Computed values

Compound, Space group, System, Theory, Calculated electronic band gap [eV]
Pd2AgAs, "Fm-3m, #225", lattice parameters set to Pd2AgSb values, HISS, 0.0
BeZn3Te4, "R3m, #160", -, DFT (PBEsol), 1.6